{"formula": "TiSnS4", "sg": "No. 10", "case": "2D sheet, 3 layers", "xc": "DFT-LDA", "E_vac − EF [eV]": 6.51}
{"formula": "Fe3Sn(0001) surface", "sg": "No. 194", "case": "8.5 Å film", "xc": "DFT (PBEsol)", "E_vac − EF [eV]": 4.64}
{"formula": "TiPtCuAl3", "sg": "Amm2", "case": "(010) surface, 7.4 Å film", "xc": "r2SCAN meta-GGA", "E_vac − EF [eV]": 4.18}
{"formula": "manganese pyrovanadate(010) surface", "sg": "No. 12", "case": "12.8 Å film", "xc": "DFT (PBE)", "E_vac − EF [eV]": 4.51}